## Ga2O3 (amorphous), Ga atom (bonded to 4 O; 2.51 Å from the defect) at interstitial H (charge -1; as a hydroxyl; nearest metals Ga at 2.5 Å, Ga at 2.5 Å, Ga at 2.7 Å, Ga at 2.9 Å and Ga at 3.1 Å)
DFT-r2SCAN results
remark: not checked against measurements; a learned potential made the glass; metals trap two of the electrons; without the cell's charged background, about 0.2 eV higher per unit of positive charge; with the core hole its sign may differ
initial-state Ga 1s core-level shift (CLS) from the mean Ga binding energy in the defect-free film: 0.56 eV
initial-state Ga 1s core-level binding energy shift relative to the same atom in the defect-free structure: 0.38 eV

## amorphous Ga-Zn oxide (Ga:Zn = 5:1), Ga atom (bonded to 5 O; 3.08 Å from the defect) at an O vacancy holding one H (charge +1; as H on metal; the missing O was bonded to 3 Ga; nearest metals Ga at 1.7 Å, Ga at 2.7 Å, Ga at 2.8 Å, Ga at 3.1 Å and Ga at 3.4 Å)
DFT-r2SCAN results
remark: not checked against measurements; a learned potential made the glass; without the cell's charged background, about 0.2 eV higher per unit of positive charge; with the core hole its sign may differ
initial-state Ga 1s core-level shift (CLS) from the mean Ga binding energy in the defect-free film: 0.02 eV
initial-state Ga 1s core-level binding energy shift relative to the same atom in the defect-free structure: -0.20 eV

## amorphous oxide of In and Ga in the atomic ratio 1:5, Ga atom (bonded to 4 O; 3.41 Å from the defect) at an O vacancy with two H 3.9 and 4.1 Å away (charge 0; as two H on metals; the missing O was bonded to 3 Ga; the metals nearest to the vacant site are Ga at 2.1 Å, Ga at 2.1 Å, Ga at 2.8 Å, Ga at 2.9 Å and Ga at 2.9 Å)
DFT-r2SCAN results
remark: not checked against measurements; a learned potential made the glass; includes a lasting rearrangement of the glass; with the core hole its sign may differ
initial-state Ga 1s core-level shift (CLS) from the mean Ga binding energy in the defect-free film: 0.56 eV
initial-state Ga 1s core-level binding energy shift relative to the same atom in the defect-free structure: 0.32 eV

## a-In–Ga–Zn–O with cation ratio In:Ga:Zn = 2:3:1, Ga atom (bonded to 4 O; 2.56 Å from the defect) at an O vacancy holding two H (charge 0; as two H on metals; the missing O was bonded to 2 In and 2 Ga; nearest metals Ga at 2.2 Å, In at 2.3 Å, In at 2.4 Å, Ga at 2.5 Å and In at 3.4 Å)
DFT-r2SCAN results
remark: not checked against measurements; a learned potential made the glass; with the core hole its sign may differ
initial-state Ga 1s core-level shift (CLS) from the mean Ga binding energy in the defect-free film: 0.26 eV
initial-state Ga 1s core-level binding energy shift relative to the same atom in the defect-free structure: -0.05 eV